First-principles data

HfZrO4 (hafnium zirconate) (Pc), H–Sr complex (H_{i}–Sr_{Hf}), polar o-phase, (001) planes stacked Hf/Zr/Hf/Zr, q = -1 by r²SCAN (remark: such values missed their lab check, which had only other elements) → ΔEB(Zr 3d) w.r.t. perfect bulk (initial-state approx., 1 atom, 2.7 Å from defect center) -0.16 eV, ΔEB(Hf 4f) w.r.t. perfect bulk (initial-state approx., 1 atom, 3.0 Å from defect center) -0.04 eV, ΔEB(Zr 3d) w.r.t. perfect bulk (initial-state approx., 1 atom, 3.8 Å from defect center) -0.38 eV, ΔEB(Hf 4f) w.r.t. perfect bulk (initial-state approx., 1 atom, 4.1 Å from defect center) -0.14 eV